Calculated properties

Task: estimate the PBEsol result for BaAgO2 in P4/mmm.
Answer: net magnetic moment μ 0.00 μ_B/atom

Task: estimate the G₀W₀@r2SCAN result for Sc4HfN4 in R-3m.
Answer: excited-electron lifetime at 2 eV from one-shot GW 3.6 fs, mean free path for inelastic scattering of 2 eV electrons at the G0W0 level 1.4 nm, mean free path for inelastic scattering of 5 eV electrons at the G0W0 level 0.3 nm, hot-hole lifetime at 2 eV (G0W0) 2.7 fs and G0W0 hole inelastic mean free path at 2 eV 0.54 nm

Task: estimate the r2SCAN result for Ti5ON4 in Immm.
Answer: lowest principal value of ρ_e-ph at 300 K from r2SCAN with any correction for spin-orbit interaction 26.79 uOhm cm

Task: estimate the r2SCAN result for KScW2O8 in C2/m.
Answer: calculated Kane parameter E_p for the transition across the lowest direct bandgap 0.07 eV

Q: What does r2SCAN give for Mg2HgO3 (10-12) in P-3m1?
A: The ionisation energy is 5.15 eV.

Q: What does Boltzmann equation in r2SCAN give for Ag2GeTe2Se in Cmc2_1?
A: The mean relative phonon linewidth at 300 K (BTE, r2SCAN) is 8.29 %.

Task: estimate the r2SCAN+DMFT at 600 K result for MgRuO4 in P2/c.
Answer: relative change in resistivity for a tenfold reduction in the assumed scattering rate 20 %, electronic contribution to the thermal conductivity of the paramagnetic phase at 600 K (DMFT) 3.1 W/(m K) and DMFT-calculated S²/ρ in the PM phase at 600 K 0.2 μW/(cm K²)

Q: What does r2SCAN+rVV10 give for RbSn2Sb2 in C2/m?
A: The B_0 is 31 GPa.

Task: estimate the r2SCAN result for Zr2Al3 in Fdd2.
Answer: D_calc 4.70 g cm⁻³, signed distance to the hull of all other phases (positive above) 8 meV atom⁻¹, cohesive energy per atom 5.00 eV atom⁻¹ and DOS at E_F 0.49 per eV per atom
Experiment gives it a density of 4.7 g/cm³ (X-ray density).

Task: estimate the r2SCAN result for Sc2Zr3N4 in P-3m1 (remark: the magnetic order is undecided).
Answer: maximum local moment m_max 0.06 μ_B, magnetisation μ_0M 0.04 T and spin polarization ratio at the Fermi energy (absolute value) 29 %

Q: What does r2SCAN+U give for Sc3VO6 in Ibca?
A: The B_0 is 186 GPa.

Task: estimate the r2SCAN+rVV10 result for MoTeS in P-3m1.
Answer: D_calc 6.45 g cm⁻³, signed distance to the hull of all other phases (positive above) 82 meV atom⁻¹ and cohesive energy per atom 4.43 eV atom⁻¹

Q: What does r2SCAN give for LiSrIn4 (112) in Immm?
A: The workfunction is 3.54 eV.

Q: What does r2SCAN give for Co2Al2Ge in P-3m1?
A: The r2SCAN square-wire resistivity ρ (w = 8 nm, T = 300 K, any SOC correction included) is 19.0 uOhm cm, the Drude relaxation time at 300 K (r2SCAN, with any spin-orbit correction) is 18.3 fs, the Ziman resistivity ρ_e-ph at T = 77 K (r²SCAN plus SOC correction, if any) is 1.23 uOhm cm, the Drude plasma frequency from r2SCAN, SOC-corrected where applicable is 4.84 eV, the phonon-limited TCR at 300 K (r2SCAN, including any SOC correction) is 0.389 % per K and the ratio of the largest to the smallest principal resistivity is 1.71.

Task: estimate the r2SCAN result for the (100) surface of A15 Mo3Os in Pm-3n.
Answer: E_surf 3.09 J m-2

Task: estimate the PBEsol result for Fe4CoGe in P4/mmm.
Answer: rigidity modulus 100 GPa and E 259 GPa

Task: estimate the r2SCAN+rVV10 result for ordered In0.5Al0.5N in Pmc2_1.
Answer: B_0 175 GPa

Q: What does HSE06 give for Ba4Ga2O7 in P2_1/c?
A: The calculated lowest direct bandgap is 4.97 eV, the bandgap calculated with spin–orbit coupling (SOC) is 4.96 eV, the D_calc is 5.76 g cm⁻³ and the signed distance to the hull of all other phases (positive above) is -29 meV atom⁻¹.

Task: estimate the r2SCAN result for ScNbSb in I4/mmm.
Answer: D_calc 6.77 g cm⁻³, signed distance to the hull of all other phases (positive above) 35 meV atom⁻¹, cohesive energy per atom 5.03 eV atom⁻¹ and DOS at E_F 0.60 per eV per atom

Task: estimate the HSE06 result for Y2TeS2 in Immm.
Answer: calculated energy band gap 2.64 eV

Task: estimate the HSE06 result for CaBiTaO5 in Pbca.
Answer: calculated energy band gap 4.33 eV

Task: estimate the r2SCAN+rVV10 result for SrNd2Si2Se8 in Cc (nonmagnetic calculation).
Answer: cell volume per atom 27.0 Å3/atom

Q: What does strained cells' levels (r2SCAN, without spin-orbit coupling) give for chalcopyrite CdSnP2 in I-42d?
A: The hole deformation potential is 1.3 eV.

Task: estimate the an optimally tuned hybrid (PBE-based) result for CaMg3(CO3)4 in R-3.
Answer: tuned short-range exact-exchange mixing parameter 36.8 % and quadratic spread of the Wannier function used to tune the functional 1.63 Å²